DFT results

r2SCAN run on Fe2Ni6Au (space group C2/m) finished: local magnetic moment on Fe = 3.16 Bohr magnetons, local magnetic moment on Au = 0.07 Bohr magnetons
r2SCAN run on CaNbO2N (space group P21/c) finished: density-of-states mass of conduction electrons = 0.72 mₑ, effective conduction band density of states (300 K) = 1.5e+19 cm⁻³, energy offset of the second conduction band from the first = 0.00 eV, effective mass (holes) = 0.63 mₑ, density of states effective mass of holes = 1.6 mₑ, N_v at 300 K = 4.9e+19 cm⁻³
r2SCAN run on monoclinic Na2MgNpS4 (space group No. 10) finished: density-of-states mass of conduction electrons = 7.9 mₑ, effective conduction band density of states (300 K) = 5.6e+20 cm⁻³, energy separation to the next conduction band of the same spin = 0.00 eV, effective mass (holes) = 3.0 mₑ, density of states effective mass of holes = 3.3 mₑ, N_v at 300 K = 1.5e+20 cm⁻³
r2SCAN+rVV10 run on K2ReCl4F2 (space group I4/mmm) finished: volume per atom = 22.7 Å³ per atom